Calculated properties

Compound & Symmetry & Case & Functional & Remark & Result \\
\hline
5-atom Sb cluster supported on α-cristobalite SiO2(101) with a single-silanol density of 4.9 nm⁻² & - & no reaction with the surface & r2SCAN+rVV10 & this method missed its lab check; the flat form isn't level & energy of the heaped or upright form less the flat-lying form -0.99 eV \\
IGZO & P2/m & vacancy–Li complex (V_O–Li_Zn), no cation disorder, O site with first shell of 3 In + 1 Zn at mean distance 2.12 Å, net spin moment 1 μB in charge state 0 and 0 μB in charge state -1 & HISS + one-dimensional multiphonon theory with HSE06 coupling & one charge is never the lowest (negative U); such values missed their lab check badly, and real capture can be far faster & direct multiphonon capture cross-section at 300 K (electron capture at charge 0) 4.4e-14 cm² \\